Compound & Space group & Case & Functional & Remark & E$_{surf}$ [J/m2] \\
\hline
Sr$_{2}$Sn(001) slab & Pnma & 20.0 Å film & r²SCAN & - & 0.57 \\
Ti$_{5}$ZnSb$_{2}$(101) slab & I4/mcm & 11.4 Å film & PBEsol & - & 1.74 \\
Pb$_{2}$HgS$_{3}$(010) slab & C2/m & 14.8 Å film & PBEsol & - & 0.22 \\
scheelite LaNbO$_{4}$(101) slab & - & 4.9 Å film & PBEsol & - & 0.86 \\
CaIr$_{2}$SiGe(100) slab & P4/nmm & 4.1 Å film & PBEsol & - & 1.52 \\
La2InGa & Fm-3m & (110) surface, 16.2 Å film & r2SCAN+D3(BJ)-ATM & - & 0.97 \\
NbAu$_{2}$Zn$_{3}$(101) slab & P4/mmm & 11.1 Å film & r²SCAN & - & 1.30 \\
TiVN & P4/nmm & (100) surface, 7.5 Å film & BEEF-vdW & - & 2.72 \\
B$_{3}$N$_{2}$P(100) slab & I$\bar{4}$m2 & 5.5 Å film & r2SCAN+D3(BJ)-ATM & - & 1.49 \\
CrRu$_{3}$(001) slab & Pmmn & 13.8 Å film & r2SCAN+rVV10 & - & 3.11 \\
AuIn$_{3}$(001) slab & Pmmn & 18.1 Å film & r2SCAN+D3(BJ)-ATM+SOC & doubtful: it includes the strain energy of another functional's geometry & 0.59 \\
SrPd$_{2}$InSn(100) slab & P4/nmm & 4.7 Å film & PBEsol & - & 0.88 \\
Ca$_{4}$AuSnN$_{2}$(110) slab & Amm2 & 5.7 Å film & HSE06 & doubtful: it includes the strain energy of another functional's geometry & 0.78 \\
CoI$_{2}$O$_{6}$(001) slab & P2$_{1}$ & 9.3 Å film & HSE06 & - & 0.45 \\
LaAgOSe(100) slab & P4/nmm & 10.2 Å film & r2SCAN+D3(BJ)-ATM & - & 1.06 \\
Nb4GaC2P & P-6m2 & (11-20) surface, 8.0 Å film & optB88-vdW & doubtful: it includes the strain energy of another functional's geometry & 2.68 \\
NbRh(001) slab & Pmma & 9.6 Å film & PBEsol & - & 2.54 \\
RbNaS & P4/nmm & (100) surface, 4.7 Å film & SCAN & doubtful: it includes the strain energy of another functional's geometry & 0.32 \\
CsSmS2 & R-3m & (11-20) surface, 6.2 Å film & PBEsol & - & 0.58 \\
MgAgP & F-43m & (110) surface, 8.6 Å film & PET-OMat-S (machine-learned potential) & - & 0.63 \\
Sc5CoNi4 & P4/mmm & (110) surface, 8.8 Å film & HSE06 & doubtful: it includes the strain energy of another functional's geometry & 1.53 \\
scheelite-type PrAsO$_{4}$(001) slab & - & 5.7 Å film & PET-OMat-S (machine-learned potential) & - & 0.64 \\
WMoGe2Si2 & Amm2 & (010) surface, 4.6 Å film & PET-MAD-S 1.6 (machine-learned potential) & - & 1.89 \\
Mg$_{2}$YNi(001) slab & Cmcm & 12.3 Å film & LDA & doubtful: it includes the strain energy of another functional's geometry & 1.08 \\